DFT results

formula & case & method & remark & result \\
\hline
polar orthorhombic (Pca21) HfO$_2$ with Tb on 12.5% of the cation sites and compensating vacancies on 3.12% of the O sites & stress-free, single Hf$_{28}$Tb$_4$O$_{62}$ special quasirandom structure, collective polarization reversal through the Pbcm intermediate with oxygen crossing the cation planes & HSE06 on r2SCAN+rVV10 geometries & 4f levels left out & theoretical band gap (at the transition state) 4.86 eV \\
polar orthorhombic ZrO$_2$ with Ce substituting for 12.5% of the cations & film constrained in plane to the (111) net of the polar phase, biaxially strained by -2%, own lowest-energy orientation, alloy modeled by one Zr$_{28}$Ce$_4$O$_{64}$ SQS & LDA & not checked against measurements & theoretical band gap (counting any defect levels) 2.16 eV \\
Al$_{0.75}$Sc$_{0.25}$N in the layered hexagonal phase constrained flat, with anion-site O at 6.25% and compensating cation vacancies at 2.08% of cation sites & pinned to the wurtzite polymorph's (0001) surface mesh, biaxial in-plane strain of +3%, cation disorder from a single Al$_{35}$Sc$_{12}$N$_{45}$O$_3$ SQS & r2SCAN+rVV10 & the same calculation in HSE06 missed its lab check & theoretical band gap (counting any defect levels) 2.34 eV \\
zinc blende GaN co-doped with 16.7% Be and 16.7% Ge on the cation sites & σ = 0, single SQS configuration, Ga$_{32}$Be$_8$Ge$_8$N$_{48}$ & r2SCAN & the same calculation in HSE06 missed its lab check & theoretical band gap (counting any defect levels) 2.45 eV \\
NaCl-type GaN with 4.17% Be and 4.17% Ti substitution on the cation sublattice & σ = 0, single SQS configuration, Ga$_{44}$Be$_2$Ti$_2$N$_{48}$ & HSE06 on r2SCAN+rVV10 geometries & this method missed its lab check & theoretical band gap (counting any defect levels) 2.17 eV \\
polar orthorhombic (Pca21) HfO$_2$ with In on 6.25% of the cation sites and compensating vacancies on 1.56% of the O sites & film constrained in plane to the (001) net of the polar phase, biaxially strained by 0%, own lowest-energy orientation, alloy modeled by one Hf$_{30}$In$_2$O$_{63}$ SQS & HSE06 on r2SCAN+rVV10 geometries & not checked against measurements & theoretical band gap (counting any defect levels) 5.08 eV \\
zinc blende GaN co-doped with 16.7% Be and 16.7% Si on the cation sites & σ = 0, single SQS configuration, Ga$_{32}$Be$_8$Si$_8$N$_{48}$ & HSE06 on r2SCAN+rVV10 geometries & this method missed its lab check & theoretical band gap (counting any defect levels) 3.83 eV \\
oxygen-deficient ferroelectric o-phase HfO$_2$ (Pca2_1), uncompensated, O-site vacancy fraction 3.12% & (001) film, biaxial strain of -2%, Hf$_{32}$O$_{62}$ cell, uniform switching in which the structure passes through the tetragonal phase & HSE06 on r2SCAN+rVV10 geometries & - & theoretical band gap (at the transition state) 2.28 eV \\
polar orthorhombic (Pca21) HfO2 with Gd on 12.5% of the cation sites and compensating vacancies on 3.12% of the O sites & (111) film at -2% biaxial strain, one quasi-random Hf28Gd4O62 cell, lowest unconstrained path found for polarization reversal in 32 formula units & HSE06 on r2SCAN+rVV10 geometries & 4f levels left out & theoretical band gap (at the transition state) 5.14 eV \\
polar orthorhombic (Pca21) Hf$_{0.5}$Zr$_{0.5}$O$_2$ with La on 12.5% of the cation sites and compensating vacancies on 3.12% of the O sites & (111) film with ε$_{xx}$ = ε$_{yy}$ = +2% in the film plane, one Hf$_{14}$Zr$_{14}$La$_4$O$_{62}$ SQS supercell, homogeneous reversal via space group Pbcm, O atoms traversing the cation planes & HSE06 on r2SCAN+rVV10 geometries & the polar phase is strongly distorted; includes an atom's hop to another site & theoretical band gap (at the transition state) 4.71 eV \\
polar orthorhombic (Pca21) HfO$_2$ with Mg on 6.25% of the cation sites and compensating vacancies on 3.12% of the O sites & (111) film with ε$_{xx}$ = ε$_{yy}$ = -2% in the film plane, one Hf$_{30}$Mg$_2$O$_{62}$ SQS supercell, homogeneous reversal via space group Pbcm, O atoms traversing the cation planes & HSE06 on r2SCAN+rVV10 geometries & - & theoretical band gap (at the transition state) 5.08 eV \\
bilayer of GaSe-type Ga2SSe (S-Ga-Ga-Se from the bottom) on GaS in AbbA BccB stacking & site letters run upward, cations lowercase and anions uppercase, layers constrained to equal in-plane lattice constants & LDA & not checked against measurements & theoretical band gap 1.84 eV \\
NaCl-type GaN with 12.5% Li and 12.5% P substitution on the cation sublattice & σ = 0, single SQS configuration, Ga$_{36}$Li$_6$P$_6$N$_{48}$ & r2SCAN+rVV10 & the same calculation in HSE06 missed its lab check & theoretical band gap (counting any defect levels) 1.45 eV \\
wurtzite GaN with Ca on 16.7% of the cation sites and Zr on 16.7% of the cation sites & (0001) film at 0% biaxial strain, one quasi-random Ga32Ca8Zr8N48 cell & HSE06 on r2SCAN+rVV10 geometries & this method missed its lab check & theoretical band gap (counting any defect levels) 2.49 eV \\
monoclinic Hf$_{0.5}$Zr$_{0.5}$O$_2$, space group P21/c, with Y on 6.25% and W on 3.12% of cation sites & σ = 0, single SQS configuration, Zr$_{15}$Hf$_{14}$Y$_2$WO$_{64}$ & HSE06 & not checked against measurements & theoretical band gap (counting any defect levels) 3.99 eV \\
polar orthorhombic (Pca21) Hf0.5Zr0.5O2 with Zn on 3.12% of the cation sites and W on 3.12% of the cation sites & stress-free, one quasi-random Hf15Zr15ZnWO64 cell, lowest unconstrained path found for polarization reversal in 32 formula units & HSE06 on r2SCAN+rVV10 geometries & - & theoretical band gap (at the transition state) 4.22 eV \\
polar orthorhombic (Pca21) HfO2 with La on 6.25% of the cation sites and compensating vacancies on 1.56% of the O sites & (001) film at -3% biaxial strain, one quasi-random Hf30La2O63 cell, uniform polarization reversal through the tetragonal structure & HSE06 on r2SCAN+rVV10 geometries & the tetragonal structure is distorted & theoretical band gap (at the transition state) 5.69 eV \\
polar orthorhombic (Pca21) Hf0.5Zr0.5O2 with Al on 3.12% of the cation sites and P on 3.12% of the cation sites & stress-free, one quasi-random Hf15Zr15AlPO64 cell, uniform polarization reversal with the polar and spacer layers swapping roles & HSE06 on r2SCAN+rVV10 geometries & the band's highest image may be no saddle; another path to the same state is lower & theoretical band gap (at the transition state) 5.67 eV \\
anatase TiO$_2$/SnO$_2$ (100) superlattice & 3 and 1 cation planes in turn, stress-free, space group Pmma & HSE06 on r2SCAN+rVV10 geometries & not checked against measurements & theoretical band gap 3.79 eV \\
monoclinic (P21/c) ZrO2 with Sc on 6.25% of the cation sites and W on 3.12% of the cation sites & stress-free, one quasi-random Zr29Sc2WO64 cell & HSE06 & not checked against measurements & theoretical band gap (counting any defect levels) 4.01 eV \\
tetragonal (P42/nmc) Hf0.75Zr0.25O2 with Gd on 12.5% of the cation sites and compensating vacancies on 3.12% of the O sites & stress-free, one quasi-random Hf21Zr7Gd4O62 cell & HSE06 on r2SCAN+rVV10 geometries & not checked against measurements; nearer to cubic than to tetragonal; 4f levels left out & theoretical band gap (counting any defect levels) 5.77 eV \\
bilayer of SnSSe (S-Sn-Se from the bottom) on SnSSe (Se-Sn-S from the bottom) in AcB CaB stacking & anion positions in capital letters, lowest atomic plane first & HSE06 on r2SCAN+rVV10 geometries & not checked against measurements & theoretical band gap 1.62 eV \\
coherent, periodic multilayer of rock-salt-type MgO and ZnO with layers parallel to (001) & sublayers of 2 and 1 cation planes, respectively, stress-free I4/mmm structure & r2SCAN+rVV10 & not checked against measurements & theoretical band gap 3.16 eV \\
a CuInP2S6-type monolayer of CuGaP2S6 & relaxed from a polar start, dipole pointing up & r2SCAN+rVV10 & not checked against measurements; another form is lower than the polar one & theoretical band gap 1.88 eV \\
polar orthorhombic (Pca21) ZrO2 with La on 6.25% of the cation sites and Cl on 3.12% of the anion sites & stress-free, one quasi-random Zr30La2O62Cl2 cell & HSE06 & not checked against measurements & theoretical band gap (counting any defect levels) 5.37 eV \\
antipolar Pbca phase of ZrO$_2$ with Tm substituted on 18.8% of the cation sites and 4.69% of the O sites vacant for charge compensation & σ = 0, single SQS configuration, Zr$_{26}$Tm$_6$O$_{61}$ & PBEsol & not checked against measurements; a more distorted form of the stress-free antipolar phase is lower; 4f levels left out & theoretical band gap (counting any defect levels) 3.63 eV \\
Hf$_{0.5}$Zr$_{0.5}$O$_2$ with the antipolar Pbca structure & film constrained in plane to the (101) net of the polar phase, biaxially strained by +2%, own lowest-energy orientation, alloy modeled by one Hf$_{16}$Zr$_{16}$O$_{64}$ SQS & HSE06 on r2SCAN+rVV10 geometries & not checked against measurements & theoretical band gap 5.50 eV \\
layered hexagonal (held flat) AlN with Ca on 8.33% of the cation sites and Hf on 8.33% of the cation sites & clamped to the wurtzite phase's (0001) plane at -1% biaxial strain, one quasi-random Al40Ca4Hf4N48 cell & HSE06 on r2SCAN+rVV10 geometries & this method missed its lab check & theoretical band gap (counting any defect levels) 2.99 eV \\
zinc blende Zn0.67Mg0.33O with uncompensated vacancies on 4.17% of the O sites & σ = 0, single SQS configuration, Zn$_{32}$Mg$_{16}$O$_{46}$ & HSE06 on r2SCAN+rVV10 geometries & this method missed its lab check & theoretical band gap (counting any defect levels) 2.67 eV \\
perovskite cell of 8 SrZrO$_3$ units with 1 of its strontium atoms replaced by magnesium & unstressed, space group Pm & DD-PBE0 on r2SCAN+rVV10 geometries & not checked against measurements & theoretical band gap 5.82 eV \\
P42/nmc tetragonal HfO$_2$, Na on 6.25% of cation sites, compensating O vacancies on 4.69% of O sites & σ = 0, single SQS configuration, Hf$_{30}$Na$_2$O$_{61}$ & HSE06 & not checked against measurements; the tetragonal cell is distorted, and is tetragonal only on average & theoretical band gap (counting any defect levels) 6.05 eV \\
P21/c monoclinic Hf$_{0.5}$Zr$_{0.5}$O$_2$ with cation-site Al (6.25%) and anion-site H (3.12%) & σ = 0, single SQS configuration, Hf$_{15}$Zr$_{15}$Al$_2$O$_{62}$H$_2$ & HSE06 on r2SCAN+rVV10 geometries & not checked against measurements & theoretical band gap (counting any defect levels) 5.10 eV \\